Simulation summary

DFT (PBEsol) run on K₄Cu₂SbBi [Amm2, orthorhombic], Sb-site Si (Si(Sb)), 1 out of 4 finished: substitution energy = 1.79 eV
DFT (r2SCAN) run on In₃Ga₃N₂As₄ [Cm, monoclinic], N-site P (P(N)), 1 out of 6 finished: substitution energy = -0.72 eV
SevenNet-l3i5 (machine-learned potential) run on rock salt NdP, Nd-site La (La(Nd)), 1 out of 16 finished: substitution energy = -0.07 eV
OFR2 run on HfZr₃Sb₂As₂ [P3m1, trigonal], As-site Zn (Zn(As)) (next to 6 Zr), 1 out of 8 (remark: doubtful: it includes the strain energy of another functional's geometry) finished: substitution energy = 2.68 eV
r²SCAN+D3(BJ)-ATM run on Ca₃Al₂Si₂ [C2/m, monoclinic], Al-site Ge (Ge(Al)), 1 out of 10 (remark: doubtful: it includes the strain energy of another functional's geometry) finished: substitution energy = -0.40 eV
DFT (r2SCAN) run on Ti₅In₃ [Cmmm, orthorhombic], In-site Ga (Ga(In)) (next to 4 In and 8 Ti), 1 out of 12 finished: substitution energy = -0.26 eV
DFT (PBEsol) run on Pt2PdAu9 [P4/mmm], Cu substituting for Au (site 2 of 4), 1 in 18 finished: substitution energy = -0.14 eV
OFR2 run on TiWRu₃Co₃ [P4̄m2, tetragonal], Ti-site Hf (Hf(Ti)), 1 out of 4 (remark: doubtful: it includes the strain energy of another functional's geometry) finished: substitution energy = 0.11 eV
DFT (r2SCAN) run on rhombohedral Ba₂BiTaO₆, Ba-site Na (Na(Ba)), 1 out of 6 finished: substitution energy = 4.05 eV
r²SCAN+rVV10 run on CoB₂SnO₆ [R3̄, rhombohedral], Sn-site Bi (Bi(Sn)), 1 out of 4 finished: substitution energy = 2.47 eV
optB88-vdW run on GeBi₂Sb₂Te₇ [P3̄m1, trigonal], Te-site Br (Br(Te)) (next to 3 Sb), 1 out of 21 (remark: doubtful: it includes the strain energy of another functional's geometry) finished: substitution energy = -0.40 eV
DFT (r2SCAN) run on Ir₃Sn₇ [Im3̄m, cubic], Ir-site Pt (Pt(Ir)), 1 out of 12 finished: substitution energy = 0.29 eV
DFT-LDA run on Pd₂P [P31m, trigonal], Pd-site Zn (Zn(Pd)) (11-fold site), 1 out of 18 (remark: doubtful: it includes the strain energy of another functional's geometry) finished: substitution energy = 0.92 eV
DFT (r2SCAN) run on BaCuSi [P213], Sr substituting for Ba, 1 in 8 finished: substitution energy = 0.02 eV
DFT (PBEsol) run on Sr2RhPd3In4 [C222], Hg substituting for In (site 2 of 3), 1 in 12 finished: substitution energy = 0.39 eV
DFT (PBEsol) run on Rh3Ga4 [R-3m], Ir substituting for Rh (14-fold site), 1 in 12 finished: substitution energy = 0.63 eV
DFT (r2SCAN) run on Hf₄Nb₂Al₃C₃ [C2/c, monoclinic], Al-site In (In(Al)) (site 2 of 2), 1 out of 6 finished: substitution energy = 0.09 eV
r²SCAN+SOC run on Mo3Ir [Pm-3n], Ce substituting for Mo, 1 in 24 (remark: doubtful: it includes the strain energy of another functional's geometry) finished: substitution energy = 1.13 eV
DFT (PBEsol) run on La₄SnSb₂ [I4̄2d, tetragonal], Sn-site In (In(Sn)), 1 out of 4 finished: substitution energy = 0.96 eV
SOGGA run on La₃RhAl₃Sn₂ [P31m, trigonal], Sn-site In (In(Sn)), 1 out of 6 (remark: doubtful: it includes the strain energy of another functional's geometry) finished: substitution energy = 0.76 eV
DFT (r2SCAN) run on SrVO₂H [P4/mmm, tetragonal], vanadium-site Ni (Ni(V)), 1 out of 8 finished: substitution energy = 2.37 eV
DFT (r2SCAN) run on Tl₂Cu₂ZrS₄ [P1̄, triclinic], S-site Sb (Sb(S)) (3-fold site), 1 out of 12 finished: substitution energy = 2.69 eV
DFT (r2SCAN) run on MnAl [P4/mmm, tetragonal], Al-site Sb (Sb(Al)), 1 out of 16 (remark: doubtful: it includes the strain energy of another functional's geometry) finished: substitution energy = 1.41 eV
DFT-LDA run on monoclinic Ga₂S₃, Ga-site Hg (Hg(Ga)) (site 1 of 2), 1 out of 16 (remark: doubtful: it includes the strain energy of another functional's geometry) finished: substitution energy = 2.11 eV
DFT (PBEsol) run on Mn₂Pd₄SnSb [R3̄m, rhombohedral], Mn-site Cr (Cr(Mn)), 1 out of 8 finished: substitution energy = 0.47 eV
SevenNet-0 (machine-learned potential) run on LaTiNbO₆ [C2, monoclinic], O-site N (N(O)) (site 2 of 6), 1 out of 24 finished: substitution energy = 4.51 eV
optPBE-vdW run on Pd₁₂AgSn₃ [P4/mmm, tetragonal], Sn-site Sb (Sb(Sn)) (site 1 of 2), 1 out of 6 (remark: doubtful: it includes the strain energy of another functional's geometry) finished: substitution energy = 0.39 eV
r²SCAN+SOC run on Sr₂Au₄Ga₃Al [C222, orthorhombic], Au-site In (In(Au)) (site 3 of 3), 1 out of 12 (remark: doubtful: it includes the strain energy of another functional's geometry) finished: substitution energy = 0.93 eV
rev-vdW-DF2 run on Zr₃O [R3̄c, rhombohedral], Zr-site Pb (Pb(Zr)), 1 out of 24 (remark: doubtful: it includes the strain energy of another functional's geometry) finished: substitution energy = 1.49 eV
PET-OMAD-S (machine-learned potential) run on Cu-Al compound Cu2Al3 [#164], Bi substituting for Al (11-fold site), 1/18 substitution finished: substitution energy = 1.78 eV
DFT (PBEsol) run on ZrV₂Ga₄ [I4/mmm, tetragonal], Zr-site Hf (Hf(Zr)), 1 out of 4 finished: substitution energy = 0.37 eV
DFT (PBEsol) run on VPt₈ [I4/mmm, tetragonal], Pt-site Li (Li(Pt)) (next to 10 Pt and 2 V), 1 out of 24 finished: substitution energy = -1.15 eV